Q: What does GGA-PBEsol give for SbGa₂P₃ (I4̄m2)?
A: The atomic volume is 23.0 Å³/atom.

Q: What does LDA give for MoC (P3m1) (under biaxial strain of -1.5% in the (0001) plane)?
A: The average of the two in-plane principal stresses (tension taken as positive) is -10.03 GPa.

Task: estimate the LDA result for YScAlN₃ (P3m1) (+2.4% uniaxial strain parallel to [11̄00]).
Answer: unit-cell edge length a 3.207 Å, c-axis length 7.627 Å, crystallographic density D_x 5.041 g/cc, average distance from each atom to its closest neighbor 2.181 Å, distance from yttrium to the closest atom in its first coordination shell 2.326 Å and d_max from Y to its first coordination shell 2.351 Å

Q: What does MACE-MPA-0+D3(BJ) (machine-learned potential) give for HfGeSi2O8 (I-4m2) (+0.8% biaxial strain in the (001) plane)?
A: The atomic volume is 10.2 Å³/atom.